Si₆O₇Cl₁₀ (#11) by r2SCAN+rVV10 -> electron effective mass m* 0.54 m_0
Sr₂TeBrCl (#12) by r2SCAN+rVV10 -> electron effective mass m* 0.70 m_0
Na₄EuSi₂Se₆ (#5) by r2SCAN+rVV10 -> electron effective mass m* 0.67 m_0
SrCr₂(P₂O₇)₂ (#2) by r2SCAN+U -> electron effective mass m* 1.90 m_0
InAsO₃ (#62) by DFT (r2SCAN) -> electron effective mass m* 0.88 m_0
V5Sb(PO4)6 (P1) by r2SCAN+U -> electron effective mass m* 29.00 m_0
K₂BeSe₂ (#72) by r2SCAN+rVV10 -> electron effective mass m* 0.29 m_0
PmTb₃S₆ (#11) by DFT (r2SCAN) -> electron effective mass m* 0.75 m_0
La2CoAlO6 (R-3) by r2SCAN+U -> electron effective mass m* 1.40 m_0
Mg(HF)₂(AsF₆)₂ (#2) by r2SCAN+rVV10 -> electron effective mass m* 0.97 m_0
Fr₃TcO₄ (#31) by r2SCAN+rVV10 -> electron effective mass m* 0.48 m_0
Ba₃ScB₉O₁₈ (#176) by DFT (r2SCAN) -> electron effective mass m* 24.00 m_0
Rb₂SiTeSe₂ (#12) by r2SCAN+rVV10 -> electron effective mass m* 0.88 m_0
Pb₃Si₂B₆O₁₆ (#2) by DFT (r2SCAN) -> electron effective mass m* 1.10 m_0
C₂H₈Br₂Si₂ (#61) by r2SCAN+rVV10 -> electron effective mass m* 0.98 m_0
HgFe₂Cl₈ (#12) by r2SCAN+U+rVV10 -> electron effective mass m* 32.00 m_0
Mg₂ZnMoN₄ (#121) by DFT (r2SCAN) -> electron effective mass m* 0.56 m_0
RbEu2Br5 (I4/mcm) by r2SCAN+rVV10 -> electron effective mass m* 0.97 m_0
NaCdVO4 (Cmcm) by DFT (r2SCAN) -> electron effective mass m* 1.40 m_0
C₁₄H₁₇NO₃ (#9) by r2SCAN+rVV10 -> electron effective mass m* 10.00 m_0
USe₂Cl₂ (#12) by r2SCAN+rVV10 -> electron effective mass m* 13.00 m_0
C₁₁H₁₉NO₅ (#4) by r2SCAN+rVV10 -> electron effective mass m* 18.00 m_0
CaYAlO₄ (#107) by DFT (r2SCAN) -> electron effective mass m* 0.61 m_0
NO₃Br (#19) by r2SCAN+rVV10 -> electron effective mass m* 0.69 m_0